{"compound": "VSn3SSe7", "space_group": "P3m1", "method": "rVV10", "magnetic moment [μB per atom]": 0.1}
{"compound": "trigonal strontium iron selenide SrFe2Se6", "space_group": "P-31m, no. 162", "method": "HSE06", "remark": "doubtful: the cell's symmetry or starting geometry may have kept it from a lower structure", "magnetic moment [μB per atom]": 0.5}